Computed values

We ran r2SCAN+rVV10 on Y3O4Br (Cmcm) and found that its net spin moment is 0.00 μB per atom.
We ran DFT-PBE on ordered Cs₀.₅Li₀.₅Cl (#15) and found that its net spin moment is 0.00 μB per atom.
We ran DFT-r2SCAN on KCuZnTe2 (I-4m2) and found that its net spin moment is 0.00 μB per atom.
When CsZn2(BO3)F2 (R32) is calculated with DFT-r2SCAN, the net spin moment is 0.00 μB per atom.
When LaAc₃Fe₄O₁₂ (#229) is calculated with r2SCAN+U, the net spin moment is 0.00 μB per atom.
We ran r2SCAN+D4 on AlCl₃ (#12) and found that its net spin moment is 0.00 μB per atom.
When PrSbTe (#139) is calculated with DFT-PBE (remark: 4f moments left out), the net spin moment is 0.00 μB per atom.
We ran DFT-PBE on CsCu3S2 (P-3m1) and found that its net spin moment is 0.00 μB per atom.
We ran DFT-r2SCAN on Ba₄Cu₂Sc₂O₉ (#69) and found that its net spin moment is 0.00 μB per atom.
We ran DFT-r2SCAN on Ca2Mn3Sb2O12 (P312) and found that its net spin moment is 0.00 μB per atom.
We ran DFT-r2SCAN on Cs₃Al₂TaO₇ (#194) and found that its net spin moment is 0.00 μB per atom.
When Mn3Fe5As4 (P4mm) is calculated with DFT-r2SCAN, the net spin moment is 0.82 μB per atom.
We ran DFT-r2SCAN on Pt₂ZrSi (#63) and found that its net spin moment is 0.00 μB per atom.
When Mn₃Cu₃Ga₂ (#187) is calculated with DFT-r2SCAN, the net spin moment is 0.00 μB per atom.
We ran DFT-r2SCAN on LaB2N3 (P21) and found that its net spin moment is 0.00 μB per atom.
When Cr3Si-type Mo₃Sn is calculated with DFT-r2SCAN, the net spin moment is 0.00 μB per atom.
When Ag2CuNbSe4 (I-4) is calculated with vdW-DF-cx, the net spin moment is 0.00 μB per atom.
When Sr₃Pb₂Ta₄O₁₅ (#165) is calculated with DFT-HSE06, the net spin moment is 0.00 μB per atom.
When NaBa₂Cd₂Bi₄ (#64) is calculated with DFT-r2SCAN, the net spin moment is 0.00 μB per atom.
We ran DFT (LDA) on SiO₂ (#122) and found that its net spin moment is 0.00 μB per atom.
When K₂V(CN₂)₂N (#35) is calculated with DFT-r2SCAN, the net spin moment is 0.00 μB per atom.
When ScCrO₃ (#161) is calculated with DFT-r2SCAN, the net spin moment is 0.00 μB per atom.
When CoMn₂F₆ (#2) is calculated with r2SCAN+U, the net spin moment is 0.78 μB per atom.
We ran r2SCAN+U on MgMnAl₂O₆ (#146) (remark: the magnetic order is undecided) and found that its net spin moment is 0.30 μB per atom.
We ran r2SCAN+rVV10 on K₂Na₂PdSe₄ (#65) and found that its net spin moment is 0.00 μB per atom.
We ran DFT-r2SCAN on TlOsO₄ (#88) and found that its net spin moment is 0.00 μB per atom.
When NaLi₂AlF₆ (#86) is calculated with DFT-r2SCAN, the net spin moment is 0.00 μB per atom.
When Be₁₁C₄N₂ (#166) is calculated with DFT-r2SCAN, the net spin moment is 0.00 μB per atom.
We ran r2SCAN+rVV10 on Cs₆Fe₄O₇Te₂ (#164) and found that its net spin moment is 0.00 μB per atom.
We ran DFT-HSE06 on Sr₃Nb₂O₈ (#166) and found that its net spin moment is 0.00 μB per atom.
We ran DFT-PBE on Ca₇Pt₃ (#186) and found that its net spin moment is 0.00 μB per atom.
We ran DFT-r2SCAN on Cu2HfZrSe4 (P3m1) and found that its net spin moment is 0.00 μB per atom.